When monoclinic SnGeTe2 (Cm, #8) (temperature: 900, bands: hse06, carriers: electrons, doping: 19) is calculated with strained cells' levels (r²SCAN, without spin-orbit coupling), the deformation potential constant E1 for electrons is 3.8 eV.
When cubic BaSnO3 (Pm-3m) is calculated with strained cells' levels (r²SCAN, without spin-orbit coupling), the deformation potential constant E1 for electrons is 10.9 eV.
When trigonal Ge2Si2BrCl (P-3m1, #164) (temperature: 300, bands: hse06, carriers: electrons, doping: 19) is calculated with strained cells' levels (r²SCAN, without spin-orbit coupling), the deformation potential constant E1 for electrons is 5.4 eV.
When trigonal KSnSb (P3m1, #156) (temperature: 600, bands: hse06, carriers: electrons, doping: 19) is calculated with strained cells' levels (r²SCAN, without spin-orbit coupling), the deformation potential constant E1 for electrons is 1.8 eV.
We ran strained cells' levels (r²SCAN, without spin-orbit coupling) on Cu2SiTe2Se (Cmc21) and found that its deformation potential constant E1 for electrons is 3.7 eV.
When Pt3SnO8 (P21/c) (temperature: 900, bands: hse06, carriers: electrons, doping: 19) is calculated with strained cells' levels (r²SCAN, without spin-orbit coupling), the deformation potential constant E1 for electrons is 6.9 eV.
We ran strained cells' levels (r²SCAN, without spin-orbit coupling) on trigonal Rb2Na2Sn2Sb2BrCl (P-3m1, #164) and found that its deformation potential constant E1 for electrons is 2.1 eV.
When MgZn2P2 (P-3m1) (temperature: 600, bands: hse06, carriers: electrons, doping: 19) is calculated with strained cells' levels (r²SCAN, without spin-orbit coupling), the deformation potential constant E1 for electrons is 3.0 eV.